Calculated properties

Within r2SCAN-D4//rev-vdW-DF2, solid Hf(C7H7)(C5H4Me) (C7H7 has SMILES C1=CC=C[CH-]C=C1) (molecular crystal, space group P21/c, 4 formula units per primitive cell, hypothetical packing copied from the Zr analogue) (remark: the same calculation in rev-vdW-DF2 missed its lab check on differences between like compounds) is found to have a static energy of sublimation ΔE_sub, phonons and molecular vibrations excluded of 95.0 kJ mol⁻¹, a Δ_subH at 298 K (approximated by static Δ_subE − 2RT) of 90.0 kJ mol⁻¹ and a dispersion component (D4) of the static energy of sublimation of 54.3 kJ mol⁻¹.